DFT results

Compound; Space group; Case; Functional; Remark; Result; experiment
orthorhombic AlInN2; Pmc21, no. 26; under biaxial strain of -0.8% in the (010) plane; HSE; -; calculated band gap 2.55 eV; Al0.5In0.5N (alloy, wurtzite, P63mc): optical gap = 2.56 eV (film, sputtered on sapphire, degenerate n-type 10^20-10^21 cm-3, Burstein-Moss shifted)
CaNiZn; Imma; -; PET-OMat-S (machine-learned potential); -; lowest optical phonon at the zone centre (negative if imaginary) 61.40 cm⁻¹; -
tetragonal GaNb2Ta; P4/mmm, no. 123; -; PET-OMAD-S (machine-learned potential); -; "shear modulus (Hill average) 60.53 GPa; Young's modulus (Hill average) 161.1 GPa; elastic constant C11 217.3 GPa; elastic constant C12 159.8 GPa; elastic constant C13 106.1 GPa; elastic constant C33 250.9 GPa"; -
Bi2Te2O7; C2/m; -1% uniaxial strain along [100]; LAK; -; calculated band gap 3.03 eV; -
MgHgZnSe3; P3m1; -3% biaxial strain in the (11-20) plane, other dimensions held; PET-MAD-S 1.6 (machine-learned potential); without LO-TO splitting; highest zone-center phonon frequency 324 cm⁻¹; -
rhombohedral Mo6V; R-3m, no. 166; -; N12; -; volume 15.1 Å³ per atom; -
triclinic In2P2S2TeSe5; P1, no. 1; -; SCAN+rVV10; doubtful: it includes the strain energy of another functional's geometry; energy of mixing from InPSSe3 and InPSTe3 in the P1 structure 7.185 meV/atom; -
monoclinic SnMgO3; P21/m, no. 11; under biaxial strain of -3% in the (001) plane; SOGGA11-X; -; calculated band gap 5.13 eV; SnMgO3 (phase not stated): optical gap = 3.38 eV (film, direct allowed, spray-deposited from 1:1 Mg:Sn solution, annealed at 500 C, Tauc plot)
tetragonal GaSr2O3H; I4mm, no. 107; -; MACE-MPA-0 (machine-learned potential); -; formation energy -2.11 eV per atom; -
tetragonal FeTa5; P4/mmm, no. 123; (100) biaxial strain, ε∥ = +2.4%, ε⊥ = 0; LDA; -; net magnetic moment 0.06 μB per atom; -
tetragonal WLiRbO4; I-4, no. 82; -; mTASK; -; mean electron effective mass 4.14 electron masses; -
cubic Ni5Hf; F-43m, no. 216; -; LDA; -; volume 11.5 Å³ per atom; -
tetragonal RhSrSi3; I4mm, no. 107; -; r²SCAN+SOC; -; volume 18.1 Å³ per atom; -
orthorhombic WZr3; Immm, no. 71; -; r²SCAN; -; "density 8.983 g/cm³; mean distance to the nearest neighbour 2.837 Å; lattice constant a 3.433 Å; lattice constant b 4.929 Å; lattice constant c 9.996 Å; mean distance from the Zr site to its 14 nearest neighbours 3.236 Å"; -
orthorhombic Ca2SrSSe2; Immm, no. 71; under biaxial strain of -3.6% in the (001) plane; LDA; -; volume 23.7 Å³ per atom; -
YLuO3; Pnma; -; HISS; -; calculated band gap 7.00 eV; -
rhombohedral TiHf2N2; R-3m, no. 166; -; HSE; -; density of states within about 0.2 eV of the Fermi level 0.270 states/eV per atom; -
tetragonal Cd2GeSe4; I-42m, no. 121; under biaxial strain of +0.8% in the (001) plane; r²SCAN; -; calculated smallest direct gap 1.919 eV; -
orthorhombic Al2GaN3; C222, no. 21; -; PET-OMAD-S (machine-learned potential); -; "shear modulus (Hill average) 109.1 GPa; Young's modulus (Hill average) 274.9 GPa; Poisson's ratio (Hill average) 0.259; Vickers hardness (empirical estimate) 16.48 GPa; longitudinal speed of sound in a polycrystal 8.886 km/s; transverse speed of sound in a polycrystal 5.066 km/s"; -
orthorhombic NiCoRuW; Pmmm, no. 47; under biaxial strain of +3% in the (001) plane; GGA-PBEsol; -; "density of states within about 0.2 eV of the Fermi level 0.834 states/eV per atom; mean Fermi velocity 2.579 10⁵ m/s; spin polarisation near the Fermi level -28.02 %; largest spin moment on one atom 0.503 μB; energy relative to the unstrained cell 31.36 meV/atom; mean in-plane stress, positive in tension 12.48 GPa"; -
GaCl; Cmcm; -0.8% uniaxial strain along [001]; rVV10; doubtful; lattice constant b 11.54 Å; -
monoclinic Pb2Cs2Br3Cl3; Cm, no. 8; -; SOGGA; -; formation energy -1.45 eV per atom; -
HfNbCu; P4/nmm; -; PBEsol+DMFT; -; "largest lasting moment of a d shell in the paramagnet 0.120 μB; largest instantaneous moment of a d shell 1.734 μB; mass enhancement of the quasiparticles 1.054"; -
cubic InCu2Y; Fm-3m, no. 225; using the HfCu2In cell parameters; rMS-RPBEl; -; "density of states within about 0.2 eV of the Fermi level 0.298 states/eV per atom; mean Fermi velocity 7.139 10⁵ m/s"; -
orthorhombic AlLaS2; Pmn21, no. 31; -; mBJ; doubtful; hole mass (harmonic mean over directions) 0.683 m_e; -
tetragonal Ga6LaSi; P4/mmm, no. 123; -; GGA-PBEsol; doubtful; density of states within about 0.2 eV of the Fermi level 0.388 states/eV per atom; -
tetragonal Mo2Si; I4/mcm, no. 140; -; GGA-PBEsol; -; resistivity times mean free path, ρλ (along c) 5.893 10⁻¹⁶ Ω m²; -
hexagonal Rh; P63/mmc, no. 194; under biaxial strain of -2% in the (0001) plane; GGA-PBEsol; -; "resistivity times mean free path, ρλ (along c) 3.282 10⁻¹⁶ Ω m²; energy relative to the unstrained cell 21.63 meV/atom; mean in-plane stress, positive in tension -13.87 GPa"; -
monoclinic In2BaTeSe3; C2, no. 5; -; GGA-PBEsol; -; static dielectric constant 12.7; -
monoclinic AlCdAuS3; Cm, no. 8; -; SevenNet-0 (machine-learned potential); -; bulk modulus 42 GPa; -
cubic GaIrTiMg; F-43m, no. 216; -; GGA-PBEsol; -; "elastic constant C44 116.2 GPa; Poisson's ratio (Hill average) 0.332"; -
rhombohedral Cd2Sn2SSe3; R3m, no. 160; using the Sn2Ge2SSe3 cell parameters; r²SCAN; without LO-TO splitting; highest zone-center phonon frequency 204 cm⁻¹; -